Calculated properties

Within Meep, on r²SCAN, NbIr2B2 (Imm2) is found to have a dense L/S contrast of the mask of 96.2 % and a mask's best-focus shift between two pitches of 5.2 nm.
Within r²SCAN, tetragonal SrAuIn₆ intermetallic (#123) is found to have a net magnetic moment μ of 0.00 μ_B/atom.
Within r²SCAN, the (101̄) surface plane of monoclinic PtSiP (#14) is found to have a γ_surf of 1.33 J/m2.
Within r²SCAN, the (210) surface plane of B2 AgMg (#221) is found to have a γ_surf of 1.08 J/m2.
Within Boltzmann equation in PET-MAD, on a structure that the potential relaxed and DFT didn't, trigonal barium cadmium antimonide (BaCd₂Sb₂) (#164) (temperature: 300) is found to have an average phonon thermal conductivity at 300 K from Boltzmann transport with an ML potential of 2.24 W m⁻¹ K⁻¹, a κph at 300 K along the most thermally conductive direction, from the BTE using a machine learning potential (MLP) of 2.55 W m⁻¹ K⁻¹, a κL along the lowest-κ direction at 300 K (MLIP, BTE) of 1.61 W m⁻¹ K⁻¹, a κL,max/κL,min at 300 K (MLIP, BTE) of 1.59, a Tr(κL)/3 of the isotope-pure crystal at 300 K from the phonon Boltzmann equation with an ML interatomic potential of 2.25 W m⁻¹ K⁻¹ and an average phonon linewidth-to-frequency ratio at 300 K from the Boltzmann transport equation with a machine-learned interatomic potential of 2.89 %.
Within a symmetry test for polarity (on r²SCAN+D4's structure), tetragonal Bi₂Se₂Cl₇ (#85) is found to have an intrinsic coercive field of 0 MV/cm.
cubic TiFe₃Co₈Al₄ intermetallic (#221) was studied in r²SCAN, where its shear modulus μ equals 121 GPa and its tensile modulus equals 302 GPa.
Within r²SCAN+rVV10, Ta4WSb3As (Cm) is found to have an E_form of -0.21 eV/atom.
orthorhombic strontium oxide (SrO₃) (#41) was studied in r²SCAN, where its E_form equals -1.51 eV/atom.
Li2AlNbO4 (P63/mmc) was studied in TASK, where its calculated band gap equals 2.31 eV.
Within r²SCAN, the (101) surface plane of orthorhombic calcium iridium silicide (CaIrSi) (#62) is found to have a work function of 2.38 eV.
Within r²SCAN+rVV10, RuW2Te4 (P-1) is found to have a calculated band gap of 0.16 eV.
Within r²SCAN, LaMgAsO (P4/nmm) is found to have a mean atomic volume of 20.4 A^3/atom.
Within r²SCAN+rVV10, rhombohedral silver rhodium sulfide (AgRhS₂) (#160) is found to have a compression modulus of 105 GPa.
Y3Cu8MgO16 (P1) was studied in r²SCAN+U (remark: the magnetic order is undecided), where its energy advantage of parallel spin alignment over the best alternative arrangement equals 0.0 meV per magnetic atom.
cubic bismuth cobalt telluride (BiCoTe) (#198) was studied in HSE06, where its calculated band gap equals 0.55 eV.